Formula	Symmetry	System	Theory	Remark	Result
TaNbNi2Si2	Pmn2_1	under 12 GPa	PET-MAD-S 1.6 (machine-learned potential)	-	volume per atom 12.6 Å^3/atom
V3Se	I-42m	-	HSE	-	volume per atom 13.3 Å^3/atom
Pb2AlTaO6	P4/mmm	-	GGA-PBEsol	-	enthalpy of formation -2.31 eV atom⁻¹
NbCrPt14	P-1	-	HSE12s	-	calculated VBM–CBM gap 0.00 eV
Pt2Ge3Se5	R-3m	-	GGA-PBEsol	-	calculated VBM–CBM gap 0.00 eV
Cu3AuPd6	C2	at the lattice parameters of Cu3AuAg6	GGA-PBEsol	doubtful: the average over energy may be far from the value at the Fermi level itself, and can even change the other way	DOS within ~0.2 eV of EF 1.170 states/eV per atom
MnGaAl3	Imma	biaxially strained by +0.75% in the (001) plane	GGA-PBEsol	-	volume per atom 15.3 Å^3/atom
Ga4Al3P6As	R3m	biaxially strained by -1% in the (10-10) plane	PET-OMAD-S (machine-learned potential)	-	strain energy 2.029 meV/atom; average in-plane normal stress (+ tensile, − compressive) -1.585 GPa
YFe2NiGa4	R-3m	-	SevenNet-l3i5 (machine-learned potential)	-	elastic constant C44 39.77 GPa; Poisson's ratio (Voigt–Reuss–Hill average) 0.353; vL (polycrystal) 4.547 km/s; polycrystalline shear wave velocity 2.169 km/s; Debye temperature from elastic wave velocities 292.4 K
LaMn2SiN	Cmcm	-	MGGAC	doubtful: the gap is so narrow that the bands may be crossed or inverted	calculated VBM–CBM gap 0.04 eV
SrAsH	R3m	biaxially strained by -1.5% in the (0001) plane	r2SCAN-L	-	photon energy at which the absorption coefficient reaches 10 μm⁻¹ 2.042 eV; reflectivity at 589 nm 29.21 %; n(589 nm) 3.253; extinction coefficient κ (λ = 589 nm) 0.540; n(193 nm) 1.743; extinction coefficient κ (λ = 193 nm) 1.853
TaNb2Mo3	P2/m	-	r²SCAN	-	volume per atom 16.7 Å^3/atom
Ba2PbTe3	P-3m1	-	GGA-PBEsol	-	average electron effective mass 0.24 mₑ
KBaTeF	P4/nmm	-	HSE	-	enthalpy of formation -2.34 eV atom⁻¹
GaAlBSb3	Cm	-	MS0	-	average electron effective mass 0.22 mₑ
HfTiTe4	P2/m	-	rev-vdW-DF2	-	enthalpy of formation -0.76 eV atom⁻¹
Ge7S2SeTe4	R3m	biaxially strained by +1.6% in the (0001) plane	HSE	-	calculated Eg^dir 0.951 eV
InAl3As3P	Amm2	-	mBJ	-	average electron effective mass 0.36 mₑ
Cs2AlGaC4O12	P-1	-2% uniaxial strain along [100]	r²SCAN	-	photon energy at which the absorption coefficient reaches 10 μm⁻¹ 5.892 eV; reflectivity at 589 nm 6.442 %; n(589 nm) 1.680; extinction coefficient κ (λ = 589 nm) 0.000; n(193 nm) 2.010; extinction coefficient κ (λ = 193 nm) 0.277
Fe2MnB2	P4/mbm	-	HSE	doubtful: it includes the strain energy of another functional's geometry	enthalpy of formation -0.01 eV atom⁻¹
ZnAl2GeO6	R3	-	SevenNet-l3i5+D3(BJ) (machine-learned potential)	-	GH 105.4 GPa; VRH-averaged elastic modulus E 270.2 GPa; elastic constant C11 383.9 GPa; elastic constant C12 156.2 GPa; elastic constant C13 107.2 GPa; elastic constant C33 355.2 GPa
Sn3S5Te	P3m1	-	r2SCAN+rVV10	-	volume per atom 24.5 Å^3/atom
Rb2Na3Br5	C2/m	-0.5% uniaxial strain along [001]	r²SCAN	-	average electron effective mass 0.37 mₑ
HfTa2SiC4	P3m1	-	r²SCAN	-	DOS within ~0.2 eV of EF 0.180 states/eV per atom
AgCo4Ni3	P3m1	-	EAM (force field)	-	volume per atom 12.0 Å^3/atom
CdMg3Se4	I-42m	-	HSE	-	calculated VBM–CBM gap 3.04 eV
SrNi2Sb2	I4/mmm	-	SevenNet-0 (machine-learned potential)	-	volume per atom 21.7 Å^3/atom
BiSb3S2Se2Te2	Pm	-	HSE06+D3	-	cell parameter a 7.059 Å; b 4.070 Å; c-axis lattice parameter 10.43 Å; crystallographic density Dx 6.034 g/cm3; mean nearest-neighbour distance 2.767 Å; β angle of the conventional unit cell 105.1 deg
Sc4RuCo	I422	under 8 GPa	HSE	-	calculated VBM–CBM gap 0.00 eV
KLiSn4Cl10	I422	under 1.5 GPa	GGA-PBEsol	-	hole eff. mass (directional harmonic avg.) 1.028 mₑ
PdAu3Ga6	P3m1	under 16 GPa	BLYP	-	DOS within ~0.2 eV of EF 0.274 states/eV per atom
Zr2Sn3Se10	C2/m	-	rev-vdW-DF2	-	volume per atom 26.1 Å^3/atom